{"formula": "Sr2BrCl2I", "sg": "P-6m2, no. 187", "xc": "PET-OMAD-S (machine-learned potential)", "remark": "doubtful: the cell and its end members may not have kept one structure", "energy of mixing from Sr2Br3I and Sr2Cl3I in the P-6m2 structure [meV/atom]": 3.735}